Calculated properties

HSE06 on r2SCAN geometries run on Rh atom inserted into amorphous Ta2O5, EF − E_VBM = Eg/2 (remark: not checked against measurements; a learned potential made the glass) finished: charge state with the lowest formation energy = 3 e
r2SCAN+rVV10 run on alpha-cristobalite SiO2 (101) surface carrying 4.9 × 10¹⁴ single silanols/cm², band of the O-H stretch of weakly hydrogen-bonded OH bonded to Si (the lower in wavenumber of 2 such; 4 modes per cell) at the reacting site after the step O-SiMe3* + BCl3 → O-BCl2* + SiMe3Cl (earlier: SiMe3(NMe2) binds at O-H and loses NMe2 as HNMe2), A_cell = 1.6 nm² (remark: not checked against measurements; the product may have lower forms) finished: per-cell infrared absorption intensity for light polarized normal to the surface = 140 km/mol
harmonic transition-state theory on optB88-vdW//rev-vdW-DF2 run on reaction CNH2* → NH2* + C* on Sc/Si-terminated ScSi(010) (axes c < a < b) (remark: the same calculation in rev-vdW-DF2 missed its lab check on barriers) finished: log10 of the forward rate constant in s⁻¹ at 200 °C = 6.1, log10 of the forward rate constant in s⁻¹ at 300 °C = 7.5, log10 of the forward rate constant in s⁻¹ at 400 °C = 8.4, base-10 logarithm of the per-site reverse rate constant in s⁻¹ at 300 °C and unit coverages = -1.6
r2SCAN+rVV10 run on initially bare Cu2O(111) with 4.8 O per nm² removed and 2 Cl put in place of each, A = 1.24 nm² per surface cell (remark: a rebuilt layer, which a real surface needn't reach; from a provisional projection) finished: arithmetic mean of the Cl-Cu ICOHP over added Cl atoms bonded to 2 Cu = -2.49 eV, avg. Cl-Cu bond order from ICOBI, added Cl on 2 Cu = 0.36
harmonic transition-state theory on RPBE//rev-vdW-DF2 run on surface reaction (CH3)2NNH2* → CH3N(CH2)NH2* + H* over Ru(0001) in the presence of 2.5 adsorbed acac groups per nm², 1.59 nm² cell, acac: acetylacetonate (remark: may be too fast, as any rise to the separated fragments isn't counted) finished: log10 of the forward rate constant in s⁻¹ at 200 °C = 6.3, log10 of the forward rate constant in s⁻¹ at 300 °C = 7.5, log10 of the forward rate constant in s⁻¹ at 400 °C = 8.3
B3LYP-D4/C-PCM run on aqueous species InF2(H2O)–NHIn(OH)2(H2O), pre-attack state, target bond denoted by the dash finished: In–N distance to the leaving group = 2.150 angstrom
harmonic transition-state theory on RPBE//rev-vdW-DF2 run on reaction Ir(cod)(Cp)* + O* → Ir(cod)* + cyclo[CH(O)CHCHCHCH]* on Ir(100), cod: 1,5-cyclooctadiene (remark: the path may rise further; the barrier may be too low, as DFT didn't follow the whole path; only an estimate, as no saddle converged) finished: log10 of the forward rate coefficient in s⁻¹ per surface site at 200 °C, for unit coverages of the reactants = 11.4, log10 of the forward rate coefficient in s⁻¹ per surface site at 300 °C, for unit coverages of the reactants = 11.5, log10 of the forward rate coefficient in s⁻¹ per surface site at 400 °C, for unit coverages of the reactants = 11.6, base-10 logarithm of the per-site reverse rate constant in s⁻¹ at 300 °C and unit coverages = -8.4
r2SCAN on HSE06 geometries run on baddeleyite (zirconia), W dopant on a Zr site (W_Zr), charge +1, spin 1/2, about C1 symmetry, nucleus: O with 1 W at 2.09 Å and 3 Zr at 2.20 to 2.32 Å, 2.09 Å from the atom with the most spin (remark: in a test radical the isotropic part was over 25% off the all-electron value) finished: ¹⁷O hyperfine coupling (Axx + Ayy + Azz)/3 = -4.48 MHz, anisotropic ¹⁷O hyperfine coupling constant b (A∥ = a + 2b) = -5.69 MHz
LDA run on perovskite cell of 8 SrTiO3 units with 4 of its strontium atoms replaced by lead, monodomain at 0 K and constant strain, one unstressed quasi-random configuration, SG P42mc, pseudocubic lattice parameters a ≤ b ≤ c (remark: the same calculation in r2SCAN+rVV10 missed its lab check; the cell is polar, so this may be a frozen ferroelectric's response; omits the quantum motion that keeps real SrTiO3 non-polar) finished: average static dielectric constant = 195, static εr (E ∥ a) = 261, b-axis static dielectric constant = 261, static k value in the c direction = 63.1
HSE06 on r2SCAN geometries run on amorphous Ga-Zn oxide (Ga:Zn = 1:5), Zn atom (bonded to 4 O; 2.47 Å from the defect) at an O vacancy holding two H (charge +2; as one H on metal and a hydroxyl; the missing O was bonded to 4 Zn; nearest metals Zn at 1.9 Å, Zn at 2.0 Å, Zn at 2.4 Å, Zn at 2.7 Å and Zn at 3.5 Å) (remark: such values missed their lab check; a learned potential made the glass) finished: ⁶⁷Zn NQCC (C_Q) = 28.9 MHz
r2SCAN+rVV10 run on amorphous HfO2 with 6.7 OH/nm², band of the bend of OH bonded to two Hf (mixed with the rock of CH3 bonded to Si; the lower in wavenumber of 2 such; 2 modes per cell) at the reacting site after the step O-H* + SiMe3(NMe2) → O-SiMe3* + HNMe2, A_cell = 1.2 nm² (remark: such values missed their lab check in r2SCAN+rVV10; one small patch, and a learned potential made the glass; the product may have lower forms) finished: intensity-weighted mean harmonic frequency = 769 cm⁻¹, harmonic wavenumber with deuterium substituted for hydrogen = 592 cm⁻¹
r²SCAN run on P on Si's site with added H near the interface of SiO2 on Si(001) (model 3), 7.7 Å into the Si from interface 1 (remark: one site in one model; a metastable level in HSE06; the passivant doesn't stay bonded at the defect; its depth differs with its charge; the same calculation in HSE06 missed its lab check) finished: thermodynamic transition level ε(+2/+1) relative to the Si valence band maximum = 0.14 eV
rev-vdW-DF2 run on transition state of sulfur in-diffusion at the Si–Ti-terminated TiSi(210) surface, axes b < c < a, 1.0 S atoms/nm², between its most stable site on the surface and that up to 2.15 Å deep (remark: the saddle leads to a state with a displaced host atom) finished: S vibrational frequency (lower of two transverse modes, frozen lattice) = 334 cm⁻¹, ν⊥(S) (higher of two modes perpendicular to the path, fixed host) = 444 cm⁻¹
HSE06-D3//r2SCAN+rVV10 run on CF2 adsorbed on GaN(10-10), with one OH on each top Ga and one H on each top N, coverage 1.01 per nm², intact (remark: not checked against measurements; at best metastable, as a reacted form is lower in r2SCAN+rVV10; a bond of the surface opens) finished: E_ads (negative for stable adsorption) = -1.05 eV
ωB97M-V/SMD//B3LYP-D4 with no outer waters run on neutral complex [Hf(C5HF6O2)(OH)3(H2O)] in water, distorted octahedral, singlet, ligand bound by 2 carbonyl O; ligand, in any protonation state: hexafluoroacetylacetonate finished: IAO partial charge of Hf = 1.72 e, intrinsic atomic orbital charge on the hexafluoroacetylacetonate ligand = -0.52 e, q_IAO(H2O ligand) = 0.18 e, mean IAO partial charge on the OH ligands = -0.46 e, IAO charge on the most positive H = 0.442 e
PBEsol ΔSCF on HSE06 geometries run on SiO2 on Si3N4, N atom (bonded to 2 Si at 1.66 to 1.70 Å and 1 As at 2.04 Å; bonded to the added As; 1.8 Å into the amorphous Si3N4 from the interface) at a Si dangling bond (backed by two N and one O) with As in place of the Si (charge 0; 0.4 Å into the amorphous Si3N4 from the interface) in a stack (remark: atoms' shifts narrowly missed their lab check; one small model of the interface) finished: nitrogen 1s binding energy minus its average over the interior of the amorphous Si3N4 lacking the defect = -0.14 eV, initial-state (IS) core-level shift ΔEIS of N 1s, with the mean binding energy inside the defect-free amorphous Si3N4 taken as zero = 0.07 eV, N 1s final-state shift, referenced to the mean peak position in the interior of the pristine amorphous Si3N4 = -0.21 eV
r2SCAN+rVV10 run on rhombohedral Bi2Te3 [R-3m], Mn on Bi's site finished: Bader charge of the Mn atom in charge state 0 = 0.98 e, Bader charge of the Mn atom in charge state -1 = 1.00 e
B3LYP-D4/C-PCM run on the transition state in the aqueous cleavage of the W-O bond of WO2(OH)-OWO2OH (a cluster model of WO3) by OH⁻, 4 further explicit waters, etchant at 1 mol/L, hydrolysis; at this point: W-O breaks finished: magnitude of the imaginary vibrational frequency = 39 cm⁻¹
r2SCAN+rVV10 run on perovskite-type SrTiO3/SrZrO3 superlattice with (001) interfaces, alternating layers 3 and 1 cation planes thick, mechanically free (remark: not checked against measurements) finished: formation energy relative to 0.75 perovskite SrTiO3 + 0.25 perovskite SrZrO3 = 51.0 meV per formula unit
HSE run on 3C-silicon carbide [F-43m], Pt dopant on a Si site (Pt_Si), 3C polytype, charge 0, spin 1, about Cs symmetry, nucleus: C with 3 Si at 1.85 to 1.89 Å and 1 Pt at 2.04 Å, 2.04 Å from the atom with the most spin (remark: the ground state is unsure) finished: carbon-13 contact hyperfine coupling = 7.69 MHz, anisotropic ¹³C HFC A_aniso (A∥ = A_iso + 2A_aniso) = 6.85 MHz, spin density integrated over the atom's Voronoi cell = 0.179 electrons, s-projected spin magnetization within the atom's PAW sphere = 0.005 electrons, spin-up minus spin-down p occupation in the atom's PAW sphere = 0.085 electrons
PBEsol ΔSCF on r2SCAN+rVV10 geometries run on clean (010) surface of β-Ga2O3, C atom (in C2H6N; bonded to 3 H and N; C-N 1.40 Å) of reacted SiH(NMe2)3 (split into C4H12N2Si (on Ga and O), H (on Ga) and C2H6N (on Ga)), 0.73 nm⁻² coverage (remark: not checked against measurements; the surface is metastable, as it has a lower form; other products may be lower) finished: C 1s CLS (ref.: C bonded to 3 H and N in SiH(NMe2)3 gas) = 0.10 eV
r2SCAN+rVV10//rev-vdW-DF2 run on Ru(CH3CH(CH2)CH3)Cl(CO)3* + H* → RuCl(CO)3* + CH3CH(CH3)CH3* on the Al/Ru-terminated RuAl(110) surface (remark: this method puts whole depositions too far uphill; a ligand is bound by another atom than usual; the slab's lower magnetic state isn't used) finished: ΔrE for separately adsorbed species = -0.08 eV
TASK run on P_In near the interface of pseudomorphic In0.5Ga0.5As on InP(001), depth 3.8 Å in InP from interface 1, 4 P nearest neighbours (remark: one site in one model; the same calculation in HSE06 missed its lab check) finished: effective electron correlation energy, U_eff, of the defect in charge state +1 = 0.12 eV, effective electron correlation energy, U_eff, of the defect in charge state 0 = 0.67 eV
HSE06-D3(BJ)//r2SCAN+rVV10 run on Ge(100)-(2×1) surface with one SH and one H per dimer (all SH on the same side of the dimer row), etch step (*Ge)2(*GeH)Ge(SH) + HBr(g) → (*Ge)2(*GeH)GeBr + H2S(g) (HBr replacing SH), reacting Ge with initial Ge–S 2.27 Å and Ge–Ge 2.45, 2.46, 2.51 Å, 2.27 Å bond cleaved, 1.28 nm² supercell (remark: r2SCAN+rVV10 missed its lab check on barriers) finished: Ea (from the adsorbed state) = 0.69 eV, transition-state energy minus the sum of the isolated reactant energies = 0.25 eV, ΔE‡_rev (adsorbed products → TS) = 0.89 eV
r²SCAN run on N vacancy in the near-interface region of SiO2 on polar-face GaN, 3.9 Å inside GaN from interface 1, SiO2/GaN on the (0001) Ga face (remark: one site in one model; one charge is only metastable; the same calculation in HSE06 missed its lab check) finished: energy of the +3/+1 transition level relative to the valence-band edge of GaN = -0.02 eV, energy of the +2/+1 transition level relative to the valence-band edge of GaN = -0.04 eV, energy of the 0/-1 transition level relative to the valence-band edge of GaN = 2.37 eV
PBEsol on HSE06 geometries run on SiO2 on the polar planes of SiC (4H polytype, model 4), regular C-C bond with added 2 F (charge -2; 0.2 Å into the amorphous SiO2 from the interface at the Si face (0001) of 4H-SiC; nearest its centre are H at 0.6 Å, C at 1.2 Å and F at 1.4 Å) in a stack (remark: atoms' shifts narrowly missed their lab check; one small model of the interface; the passivant doesn't stay bonded at the defect) finished: defect-induced C 1s BE shift in the initial-state approximation (one atom, 1.2 Å from the defect center) = -1.26 eV, defect-induced C 1s BE shift in the initial-state approximation (one atom, 2.0 Å from the defect center) = -0.96 eV, defect-induced C 1s BE shift in the initial-state approximation (one atom, 2.1 Å from the defect center) = -1.07 eV, defect-induced Si 2p BE shift in the initial-state approximation (one atom, 2.6 Å from the defect center) = -0.74 eV, defect-induced C 1s BE shift in the initial-state approximation (one atom, 2.6 Å from the defect center) = -1.03 eV, defect-induced Si 2p BE shift in the initial-state approximation (one atom, 2.7 Å from the defect center) = -0.73 eV
optB88-vdW//rev-vdW-DF2 run on reaction Cu(P(CH3)3)(Cp)* → Cu(P(CH3)3)* + (Cp)* on Al-terminated θ-CuAl2(001) precovered with 21.9 Cu per nm², lateral cell area: 1.83 nm² (remark: the same calculation in rev-vdW-DF2 missed its lab check on clean surfaces' barriers; an adsorbate's ring lies on the surface, and has nearly left its metal; it may split as it lands; the layer has a lower arrangement that the search missed; the saddle has no imaginary mode on a rigid slab; the layer is metastable) finished: energy barrier for the surface reaction from the adsorbed initial state = 0.02 eV
r²SCAN run on indium gallium oxide (amorphous, 3 In per 1 Ga), O atom (bonded to 4 In at 2.09 to 2.25 Å) (the lower in coupling of 2 such), quenched structure 8, no defects (remark: such values missed their lab check; a learned potential made the glass) finished: C_Q(¹⁷O) = -1.68 MHz, asymmetry parameter of the nuclear quadrupole interaction = 0.73
HSE06 on r2SCAN geometries run on amorphous In-Zn oxide (In:Zn = 1:3), Zn atom (bonded to 4 O at 1.92 to 2.03 Å), defect-free, quenched sample 7 (remark: such values missed their lab check; a learned potential made the glass) finished: ⁶⁷Zn NQCC (C_Q) = 25.0 MHz
HSE06 on r2SCAN geometries run on gallium zinc oxide (amorphous, 1 Ga per 1 Zn), Zn atom (bonded to 4 O; 3.76 Å from the defect) at an O vacancy (charge 0; the missing O was bonded to 3 Ga; nearest metals Ga at 1.5 Å, Ga at 1.9 Å, Ga at 2.1 Å, Zn at 3.2 Å and Zn at 3.6 Å) (remark: such values missed their lab check; a learned potential made the glass; includes a lasting rearrangement of the glass) finished: ⁶⁷Zn NQCC (C_Q) = -22.2 MHz
harmonic transition-state theory on r2SCAN+rVV10//rev-vdW-DF2 run on reaction Mo(N(CH3)2)4* → Mo(N(CH3)2)3* + N(CH3)2* on Mo(321) precovered with 5.4 CH3 per nm², lateral cell area: 1.67 nm² (remark: the same calculation in rev-vdW-DF2 missed its lab check on clean surfaces' barriers; the layer rearranges into a higher form than its reference, and a lower one may exist; the search may have missed a lower arrangement of the layer; may be too fast, as any rise to the separated fragments isn't counted) finished: log10 of the forward rate constant in s⁻¹ at 200 °C = 11.9, log10 of the forward rate constant in s⁻¹ at 300 °C = 12.0, log10 of the forward rate constant in s⁻¹ at 400 °C = 12.2, log10 of the reactive uptake coefficient at 300 °C, excluding site blocking by the layer = 0.0
DD-PBE0 run on an O vacancy holding one H in amorphous In-W oxide (In:W = 14:1), Fermi level at the conduction band minimum, against ½O2 and ½H2 (remark: a learned potential made the glass; not checked against measurements; single trapped electrons weren't searched, and may be lower in hybrids; some of its traps are shallow in r2SCAN, and may ionise in a larger cell; at some sites another trap is over 1 eV lower) finished: standard deviation of the formation energy over sites, charge state -1 = 0.65 eV